ωB97M-V//r2SCAN+rVV10 gives the reaction Hf* + 4 F* + 3 SiI4(g) → Hf vacancy + HfFI3(g) + 3 SiFI3(g) at a top Hf atom (originally bonded to 6 F) on HfF4 (100) (1.52 nm² cell) (remark: r2SCAN+rVV10 missed its lab check on which materials etch) a net reaction energy per atom removed of 2.97 eV. RPBE at r2SCAN's lattice gives a vacancy of O next to interstitial H in theta-Al2O3 [C2/m] (charge -1, at a 3-fold site of O, Cs symmetry, local vibrational mode: the 2nd highest of 3) a harmonic vibrational wavenumber of 1681 cm⁻¹. PBEsol on rescaled r2SCAN geometries (VASP) predicts that substitutional Ge solute on the P site at a coherent (111) twin boundary in gallium phosphide [#216] (a rotation twin, charge -1) (remark: not checked against measurements; uncertain by about 0.005 eV from the potential step across the fault) has a dopant segregation energy at the site closest to the fault plane, taken from the side of the polar fault with the lower dopant energy, negative values meaning segregation is favored of 0.003 eV and a dopant segregation energy at the most favorable site near the fault, taken from the side of the polar fault with the lower dopant energy, negative values meaning segregation is favored of -0.001 eV. ωB97M-V//ωB97X-D3(BJ) gives the gas-phase dissociative electron attachment e⁻ + SnH2(CF3) → SnH(CF3) + H⁻ (remark: not checked against measurements) a 0 K thermochemical limit for the reaction of 1.13 eV. r2SCAN gives Mn substituting for Cu at the coincidence interface of Al-terminated θ-CuAl2(001) with O-terminated α-quartz SiO2(0001) (most stable site, one solute atom per 1.08 nm², matched at 3:5 surface cells, rotated by 15°, SiO2 strained by 3.5% and -0.4%) (remark: an idealized interface, with no sites tried inside the SiO2; the partner has distorted) a d_min(Mn-Al) at the Mn solute of 2.48 Å, a d_min(Mn-Cu) at the Mn solute of 2.64 Å, a Q_Bader(Mn solute) of -1.24 e, an on-site moment of the Mn solute by Hirshfeld population analysis of 2.77 μB and a Voronoi cell volume of the Mn solute of 15.0 Å3. PBEsol predicts that Ti-substituted Pca2₁ ZrO2, 12.5% of cation sites ((001) film at 0% biaxial strain, one quasi-random Zr28Ti4O64 cell, single domain, axis 1 the long one and 3 along the polarization as counted from fluorite) (remark: not checked against measurements) has an elastic stiffness coefficient c11 (Voigt notation) of 258 GPa, an elastic stiffness coefficient c22 (Voigt notation) of 345 GPa, an elastic stiffness coefficient c33 (Voigt notation) of 339 GPa, an elastic stiffness coefficient c23 (Voigt notation) of 99 GPa, an elastic stiffness coefficient c13 (Voigt notation) of 56 GPa and an elastic stiffness coefficient c12 (Voigt notation) of 87 GPa. binary-encounter-Bethe (BEB) theory on Hartree-Fock orbitals with an ωB97M-V threshold gives gaseous GeBr2I (name: dibromoiodogermyl radical) (remark: not checked against measurements) a total electron-impact ionization cross section Q_ion(70 eV) of 15.7 Å², a total electron-impact ionization cross section Q_ion(100 eV) of 14.5 Å², a total electron-impact ionization cross section Q_ion(200 eV) of 10.7 Å², a total electron-impact ionization cross section Q_ion(500 eV) of 5.88 Å² and a total electron-impact ionization cross section Q_ion(1000 eV) of 3.47 Å². r2SCAN gives interstitial N in β-Ga2O3 [C2/m] (remark: the spin is unsure; a lower state may be missing) a N local moment for q = +1 (PAW sphere) of 0.74 μB and a N local moment for q = 0 (PAW sphere) of 0.47 μB. LAK on r2SCAN geometries gives Ge (Fd-3m) with Sb on 3.12% of the Ge sites (1.4×10²¹ cm⁻³) (periodic array of neutral dopants, at the undoped r2SCAN lattice, no spin-orbit coupling, conduction band edge taken at L) (remark: not checked against measurements) a Γ-valley offset from the conduction band edge in the undoped material of 0.032 eV, a doping-induced shift of the Γ valley relative to the conduction band edge of 0.026 eV, an energy of the Δ valley (0.81 of the way from Γ to X) above the conduction band minimum in the undoped host of 0.301 eV and a change in E_valley − Ec on doping for the conduction valley at k = 0.81 ΓX of -0.027 eV. LAK on r2SCAN geometries gives SnO2 (P42/mnm) with Se on 2.08% of the O sites (1.1×10²¹ cm⁻³) (periodic array of neutral dopants, at the undoped r2SCAN lattice, site symmetry m, no spin-orbit coupling) (remark: not checked against measurements; another form is close in energy, and other methods may prefer it) a folding-corrected conduction band slope dE/dk relative to the undoped band's, at the energy one electron per dopant would fill up to of 1, a fraction of spectral weight remaining in the unfolded conduction band at the one-electron-per-dopant filling level of 94 %, a relative Se weight in conduction-band states at the one-electron-per-dopant filling level of 1.8 % and a projection of the pristine host conduction band onto the atom the dopant replaces, at the Fermi energy assuming one electron per dopant of 0.9 %. r2SCAN with a full core hole predicts that an O atom (neighbours Zn at 1.93 Å (which has 4 O), In at 2.18 Å (5 O), In at 2.21 Å (6 O), In at 2.30 Å (5 O)) in a-In-Zn-O (cation ratio In:Zn = 1:1) (defect-free, quenched sample 1, 1 eV broadening, energy scale calibrated to ZnO's measured peak) (remark: not checked against measurements; a learned potential made the glass) has an O K-edge XANES peak height (absolute cross section, peak 1 of 4) of 1.18 Mb, a σ_peak (O K-edge, 2nd of 4 peaks) of 0.88 Mb, an absolute height of the 3rd of 4 oxygen K-edge absorption peaks of 0.58 Mb and an O K-edge NEXAFS peak height (absolute cross section, 4th of 4 peaks) of 0.48 Mb. r2SCAN+rVV10 predicts that W_4 on clean Ta-terminated θ-TaN(0001) (unreacted with the surface) (remark: this method missed its lab check; the program warned about an electronic state; the slab's magnetism may be an artefact) has an energy of the heaped or upright form less the flat-lying form of 1.92 eV. r2SCAN gives the N_O defect in a-In-Ga-Zn-O with a cation ratio of In:Ga:Zn = 1:1:2 (charge 0, with N bonded to Ga at 1.91 Å, Ga at 1.94 Å, Zn at 1.96 Å) (remark: a learned potential made the glass) a Bader charge q_Bader of that N of -1.17 e. PBEsol predicts that Ag on Cu's site next to a vacancy of Cu in Cu [Fm-3m] (in the lowest form on its migration path) (remark: this method missed its lab check) has a lowest eigenvalue of the elastic dipole tensor (positive for lattice expansion) of 0.3 eV, an intermediate principal elastic dipole component (sign convention: positive = expansive) of 2.1 eV and an elastic dipole tensor, max. principal value (> 0 for expansion) of 2.7 eV. r2SCAN+rVV10 gives polar orthorhombic (Pca21) Hf0.5Zr0.5O2 (stress-free, one quasi-random Hf16Zr16O64 cell) a mean Born charge of hafnium of 5.25 e, a mean Born charge of zirconium of 5.33 e and a mean Born charge of oxygen of -2.65 e. optB88-vdW//rev-vdW-DF2 predicts that surface-bound COOH on aluminum-terminated RuAl(100) (remark: the same calculation in rev-vdW-DF2 missed its lab check) has a formation energy (gas-phase references: H2O, CH4, H2) of 0.66 eV. PBEsol gives Si-substituted Pca2₁ Hf0.5Zr0.5O2, 9.38% of cation sites (stress-free, one quasi-random Zr15Hf14Si3O64 cell, single domain, axis 1 the long one and 3 along the polarization as counted from fluorite) (remark: not checked against measurements; functionals disagree widely) a d33,f (clamped film, along c) of -12.16 pm/V. PBE0-D3(BJ)//ωB97X-D3(BJ) gives gaseous PI3 (name: phosphorus triiodide) a VIE of 8.80 eV. r2SCAN+rVV10//rev-vdW-DF2 gives the surface reaction cyclo[CH(O)CHCH2CH2CHCH](ads) → cyclo[CH(O)CHCH2CHCHCH](ads) + H(ads) on Ir(111) (remark: the same calculation in rev-vdW-DF2 missed its lab check) an activation barrier relative to the adsorbed reactant of 0.20 eV. harmonic transition-state theory on rev-vdW-DF2 gives CHC* → CH* + C* on W(110) (remark: this method missed its lab check on barriers) a decadic logarithm of the forward rate coefficient in s⁻¹ at 200 °C of -0.5, a decadic logarithm of the forward rate coefficient in s⁻¹ at 300 °C of 1.9, a decadic logarithm of the forward rate coefficient in s⁻¹ at 400 °C of 3.6 and a log10 kb (s⁻¹ per site, unit coverages) at 300 °C of 0.4. harmonic transition-state theory on r2SCAN+rVV10//rev-vdW-DF2 gives the decomposition of surface-bound NH2 to surface-bound NH and hydrogen adatom on Rh(211) (remark: the same calculation in rev-vdW-DF2 missed its lab check on barriers; the slab's lower magnetic state isn't used) a decadic logarithm of the forward rate coefficient in s⁻¹ at 200 °C of 1.7, a decadic logarithm of the forward rate coefficient in s⁻¹ at 300 °C of 3.7, a decadic logarithm of the forward rate coefficient in s⁻¹ at 400 °C of 5.2 and a log10 kb (s⁻¹ per site, unit coverages) at 300 °C of 4.0. optB88-vdW//rev-vdW-DF2 predicts that MoCp(CO)2(NO) adsorbed on Mo(110) (remark: the same calculation in rev-vdW-DF2 missed its lab check; some starts fell apart, so it may be short-lived) has an adsorption energy E_ads (negative = bound) of -5.96 eV and a formation energy referenced to solid Mo and gas-phase CH4, H2O, NH3 and H2 of 5.46 eV. transition-state theory with Eckart tunneling on ωB97M-V//ωB97X-D3(BJ) gives the gas-phase oxidative addition Ru(dmbd)(CO)2 + CH3OH → RuH(CH3O)(dmbd)(CO)2 (dmbd: 2,3-dimethylbutadiene) (remark: this method missed its lab check on rates; part of the path wasn't followed, so the barrier may be higher; may be far slower at low pressure) a decadic logarithm of the fraction of reactive collisions in the infinite-pressure limit at 100 °C of -16.8, a decadic logarithm of the fraction of reactive collisions in the infinite-pressure limit at 200 °C of -14.6, a decadic logarithm of the fraction of reactive collisions in the infinite-pressure limit at 300 °C of -13.0 and a decadic logarithm of the fraction of reactive collisions in the infinite-pressure limit at 400 °C of -11.9. r2SCAN on HSE06 geometries gives a Si interstitial in low quartz (silica) (charge +1, spin 1/2, about C1 symmetry) (remark: the state is in doubt) a total oxygen spin population of 0.28 electrons and a total silicon spin population of 0.72 electrons.